Calculated properties

## PdCu (R-3m, #166), at a pressure of 6 GPa
r2SCAN results
volumetric strain: -3.141 %